First-principles data

RhAu intermetallic (I4_1/amd), on the lattice of RhPt; DFT (PBEsol); N(E) within ~0.2 eV of E_F 1.481 states/eV per atom; average electron speed at the Fermi level 2.727 10⁵ m/s; spin polarisation near the Fermi level 3.59 %; largest on-site spin moment 0.461 μB
yttrium platinum zinc silicide (Y3PtZn3Si2) (P-62m); r2SCAN meta-GGA; N(E) within ~0.2 eV of E_F 0.391 states/eV per atom
BaAgZn2 intermetallic (Fm-3m); r2SCAN meta-GGA; N(E) within ~0.2 eV of E_F 0.844 states/eV per atom; average electron speed at the Fermi level 4.381 10⁵ m/s; direction-averaged Drude plasma frequency 4.645 eV; (ρλ)_avg over directions 10.95 10⁻¹⁶ Ω m²
TaCu3 intermetallic (Pm-3m), on the lattice of TaCo3; HSE06 hybrid DFT; N(E) within ~0.2 eV of E_F 0.777 states/eV per atom; average electron speed at the Fermi level 3.256 10⁵ m/s